First-principles data

At the transition-state theory on r2SCAN+rVV10 with PBEsol's prefactor level, a single Mo adatom on one pseudomorphic layer of Co grown on Cu(100) (remark: not checked against measurements; the adatom is metastable, as it's lower once it enters or rearranges the surface; the added element's arrangement is assumed; the prefactor is assumed, and may be tenfold off) shows an atomic exchange rate per path, adatom with surface atom, at 25 °C of 0.0011 s⁻¹, an atomic exchange rate per path, adatom with surface atom, at 100 °C of 1.3 s⁻¹, an atomic exchange rate per path, adatom with surface atom, at 250 °C of 3900 s⁻¹ and an atomic exchange rate per path, adatom with surface atom, at 400 °C of 340000 s⁻¹.
According to transition-state theory on RPBE with r2SCAN+rVV10's prefactor, one adsorbed Ru atom on an Ag(100) substrate (remark: the same calculation in r2SCAN+rVV10 missed its lab check on barriers; the prefactor is assumed, and may be tenfold off) has an atomic exchange rate per path, adatom with surface atom, at 25 °C of 1.1e+07 s⁻¹, an atomic exchange rate per path, adatom with surface atom, at 100 °C of 1.5e+08 s⁻¹, an atomic exchange rate per path, adatom with surface atom, at 250 °C of 2.8e+09 s⁻¹ and an atomic exchange rate per path, adatom with surface atom, at 400 °C of 1.4e+10 s⁻¹.
According to transition-state theory on r2SCAN+rVV10, a single adsorbed copper atom on a pseudomorphic copper double layer supported on Ir(111) (remark: not checked against measurements; the program warned about an electronic state; the added element's arrangement is assumed; the prefactor is assumed, and may be tenfold off) has an atomic exchange rate per path, adatom with surface atom, at 25 °C of 280000 s⁻¹, an atomic exchange rate per path, adatom with surface atom, at 100 °C of 6.7e+06 s⁻¹, an atomic exchange rate per path, adatom with surface atom, at 250 °C of 2.6e+08 s⁻¹ and an atomic exchange rate per path, adatom with surface atom, at 400 °C of 2e+09 s⁻¹.
At the transition-state theory on r2SCAN+rVV10 level, a single Au adatom on Au(100) (remark: this method missed its lab check on barriers; the prefactor is assumed, and may be tenfold off) shows an atomic exchange rate per path, adatom with surface atom, at 25 °C of 2.3e+07 s⁻¹, an atomic exchange rate per path, adatom with surface atom, at 100 °C of 2.3e+08 s⁻¹, an atomic exchange rate per path, adatom with surface atom, at 250 °C of 3.3e+09 s⁻¹ and an atomic exchange rate per path, adatom with surface atom, at 400 °C of 1.4e+10 s⁻¹.
At the transition-state theory on RPBE with r2SCAN+rVV10's prefactor level, a single Cu adatom on one layer of pseudomorphic Au on W(110) (remark: not checked against measurements; the added element's arrangement is assumed; the prefactor is assumed, and may be tenfold off) shows an atomic exchange rate per path, adatom with surface atom, at 25 °C of 390000 s⁻¹, an atomic exchange rate per path, adatom with surface atom, at 100 °C of 8.7e+06 s⁻¹, an atomic exchange rate per path, adatom with surface atom, at 250 °C of 3.1e+08 s⁻¹ and an atomic exchange rate per path, adatom with surface atom, at 400 °C of 2.2e+09 s⁻¹.
At the transition-state theory on RPBE level, a single adatom of Mo on Co(0001) with one quarter of its top-layer sites taken by Zr (remark: not checked against measurements; functionals disagree on its spin; the added element's arrangement is assumed; the prefactor is assumed, and may be tenfold off) shows an atomic exchange rate per path, adatom with surface atom, at 25 °C of 1.6e-11 s⁻¹, an atomic exchange rate per path, adatom with surface atom, at 100 °C of 8.3e-07 s⁻¹, an atomic exchange rate per path, adatom with surface atom, at 250 °C of 0.19 s⁻¹ and an atomic exchange rate per path, adatom with surface atom, at 400 °C of 180 s⁻¹.
According to transition-state theory on PBEsol, a single adsorbed Mo atom on Mo(110) surface-alloyed with Sb to 25% of the top layer (remark: not checked against measurements; the added element's arrangement is assumed; the prefactor is assumed, and may be tenfold off) has an atomic exchange rate per path, adatom with surface atom, at 25 °C of 190000 s⁻¹, an atomic exchange rate per path, adatom with surface atom, at 100 °C of 7.6e+06 s⁻¹, an atomic exchange rate per path, adatom with surface atom, at 250 °C of 5.6e+08 s⁻¹ and an atomic exchange rate per path, adatom with surface atom, at 400 °C of 6.5e+09 s⁻¹.
At the transition-state theory on RPBE level, Cu/Cu(1 ML)/Ta(110) with the overlayer pseudomorphic, single adatom (remark: not checked against measurements; the adatom is metastable, as it's lower once it enters or rearranges the surface; the adatom is partly embedded, or the surface buckles under it; the added element's arrangement is assumed; the prefactor is assumed, and may be tenfold off; only a scale, as the barrier is under 3 kT) shows an atomic exchange rate per path, adatom with surface atom, at 25 °C of 2.4e+12 s⁻¹, an atomic exchange rate per path, adatom with surface atom, at 100 °C of 3.7e+12 s⁻¹, an atomic exchange rate per path, adatom with surface atom, at 250 °C of 6.4e+12 s⁻¹ and an atomic exchange rate per path, adatom with surface atom, at 400 °C of 9.3e+12 s⁻¹.